Simulation summary

DFT-PBEsol predicts that a neutral Cu vacancy defect (Vac_{Cu}) (next to 7 Cu, 1 Ni and 4 Pt) in Cu4 Ni1 Pt3 in Amm2, no. 38 (32 atoms/cell) has a density of states within about 0.4 eV of the Fermi energy of 1.029 states/eV per atom, a spin polarization near the Fermi level of -10.78 %, a cell spin magnetic moment of 1.361 μB and a largest on-site spin moment of 0.295 μB.